Simulation summary

## BHI2 adsorbed on Mo(111)
rev-vdW-DF2 results
remark: some starts fell apart, so it may be short-lived
shortest bond from adsorbate I to surface Mo: 2.87 Å
longest I-B bond length within the adsorbate: 2.18 Å
B-H bond length within the adsorbate: 1.19 Å